Calculated properties

* NH<sub>2</sub> adsorbed on 4H-SiC(000-1) with monolayer H termination of the top C atoms, molecular adsorption, coverage 1.02 nm⁻²: ωB97M-V//r2SCAN+rVV10 (remark: not checked against measurements; at best metastable, as a reacted form is lower in r2SCAN+rVV10; a bond of the surface opens) electronic adsorption energy ΔE<sub>ads</sub>, exothermic negative -0.40 eV
* SiCl<sub>4</sub> on Si-terminated C54 TiSi<sub>2</sub>(111) with a preadsorbed bromine density of 8.8 × 10¹⁴ atoms/cm², slab cell with a surface area of 1.36 nm²: RPBE//rev-vdW-DF2 (remark: the same calculation in rev-vdW-DF2 missed its lab check on clean surfaces; the surface itself rearranges; the layer has a lower arrangement that the search missed; may include a further rebuilding of the surface; the layer is metastable) adsorbate binding energy (negative = attractive) 0.22 eV, change in adsorbate binding energy from the clean surface (positive = weakened, negative = strengthened) 0.01 eV
* SiH<sub>3</sub>CH<sub>3</sub> adsorbed on Ni/Si-terminated NiSi(111) precovered with 1.9 (EtCp) per nm², slab cell with a surface area of 1.54 nm²: rev-vdW-DF2 (remark: this method missed its lab check on clean surfaces) adsorbate binding energy (negative = attractive) -0.33 eV
* HCOOH adsorbed on Ru(0001) precovered with 1.3 (Cp) per nm², 1.59 nm² cell: rev-vdW-DF2 (remark: this method missed its lab check on clean surfaces) adsorbate binding energy (negative = attractive) -0.83 eV
* SiH<sub>3</sub>N(CH<sub>3</sub>)<sub>2</sub> on Ni-terminated δ-Ni<sub>2</sub>Si(100) (b < a < c setting) with 2.9 PF<sub>3</sub> nm⁻² preadsorbed, slab cell with a surface area of 1.05 nm²: rev-vdW-DF2 (remark: this method missed its lab check on clean surfaces; the layer rearranges into a higher form than its reference, and a lower one may exist; an adsorbed state may be short-lived; it may split as it lands) adsorbate binding energy (negative = attractive) -1.98 eV, change in adsorbate binding energy from the clean surface (positive = weakened, negative = strengthened) 0.27 eV
* Si<sub>2</sub>Cl<sub>6</sub> adsorbed on a silicon-terminated TaSi<sub>2</sub>(10-12) slab precovered with 6.5 bromine atoms per nm², slab cell with a surface area of 1.53 nm²: rev-vdW-DF2 (remark: this method missed its lab check on clean surfaces) adsorbate binding energy (negative = attractive) -0.45 eV, change in adsorbate binding energy from the clean surface (positive = weakened, negative = strengthened) 0.08 eV
* adsorbed WCl<sub>5</sub> on fluorinated bixbyite-phase In<sub>2</sub>O<sub>3</sub>(111) with a bridging F density of 3.4 nm⁻², molecular adsorption, coverage 0.56 nm⁻²: RPBE-D3//r2SCAN+rVV10 (remark: not checked against measurements; partly dissociated, with a bond stretched by over 18%; the gap nearly closes, so it's sensitive to the cell and method; a bond of the surface opens) electronic adsorption energy ΔE<sub>ads</sub>, exothermic negative -2.59 eV
* (CH₃)₂NNH₂ adsorbed on the Mo(110) surface precovered with 2.7 × 10^14 CH₂CHCH₂/cm², lateral cell area: 1.12 nm²: rev-vdW-DF2 (remark: this method missed its lab check on clean surfaces) adsorbate binding energy (negative = attractive) -0.99 eV, change in adsorbate binding energy from the clean surface (positive = weakened, negative = strengthened) 0.79 eV